DFT results

Compound; Space group; Case; Theory; Computed minimum direct band gap [eV]
N2O; Pnma, orthorhombic; -; evGW0@PBEsol; 11.39
Rb2LaBiTe4; P2/m, monoclinic; on the lattice of Cs2LaBiTe4; WC; 1.461
GaAl2P2As; P3m1; -; PBE0-1/3; 3.815
Ca2In2S5; P-3m1; -1.6% biaxial strain in the (0001) plane; r2SCAN+D3(BJ); 1.283
In5Ga2P5As2; R3m, rhombohedral; +1.5% biaxial strain in the (0001) plane, other dimensions held; DFT-r2SCAN; 0.429
BeCdO2; I-42d, tetragonal; at 4.5 GPa; DFT-HSE06; 3.082
Ga5Sb3Se3; Pmm2, orthorhombic; -; DFT-HSE06; 0.794
Cu2MgSiO4; C2/m; -; vdW-DF; 1.559
Cs2HgClBr3; Immm; +0.5% biaxial strain in the (100) plane; DFT-HSE06; 3.100
Pb3ZnSTe3; R3m, rhombohedral; -; GW (G0W0 from HSE06); 1.729
RbMgN3O6; R3; on the lattice of CsMgN3O6; PBE0; 5.478
Hg2Ge2P3Sb; C2; on the lattice of Cd2Ge2P3Sb; DFT-HSE06; 0.259
NaSr4B3N6; Im-3m, cubic; -; LAK; 3.463
LiTaO2; P6_3/mmc, hexagonal; -; sX-LDA; 2.356
1T-PtS2; P-3m1, trigonal; +2.25% shear strain between [1-100] and [0001]; mTASK; 1.484
CaBeSi2As4; I-4; -; DFT-HSE06; 1.552
B5N3P2; Imm2; -; DFT-r2SCAN; 0.397
InGa5As6; P-4m2, tetragonal; -; HSEsol; 0.981
SnSSe; I4_1md, tetragonal; -; MGGAC; 1.603
HfSi2GeO8; Cmm2, orthorhombic; -; LC-ωPBE; 10.45
Al2PSb; R3m, rhombohedral; -; PBE0-1/3; 2.439
InGaTe3; P2_1/m, monoclinic; -; DD-r2SCANH+SOC; 0.911
Al2BP2As; P3m1, trigonal; +0.5% biaxial strain in the (0001) plane; DFT (LDA); 1.235
AuYO2; P6_3/mmc, hexagonal; -; DFT-HSE06; 1.731